Calculations on Fe2InSi [P4/mmm] (spins alternating (110) planes) with TM yield a volume per atom of 12.5 Å3/atom.